When AsCu3SSe3 (space group R3m) (at a pressure of 2 GPa) is calculated with PET-MAD-S 1.6 (machine-learned potential), the mean atomic volume is 20.0 Å³ per atom.